Calculated properties

| Formula | Case | Theory | Remark | Decimal log of the ratio of uptake rates on TiN(100) and on Al2O3 at 250 °C | Decimal log of the ratio of uptake rates on TiN(100) and on Al2O3 at 400 °C | Decimal log of the ratio of uptake rates on TiN(100) and on Al2O3 at 550 °C |
|---|---|---|---|---|---|---|
| bare TiN(100) vs. amorphous Al2O3 (7.2 OH nm⁻²) | initial uptake of WF6 with no inhibitor, precursor pressure of 10 Pa | transition-state theory on r2SCAN+rVV10 (no better than guessing on published processes) | this method missed its lab check on sticking probabilities; first steps on ideal surfaces, not a film's selectivity; one patch of a glass that a learned potential made; the slab has a lower form; this approach missed its lab check on selectivity; uptake on Al2O3 may be too high; uptake on TiN(100) may be too high | 0.0 | 0.3 | 0.8 |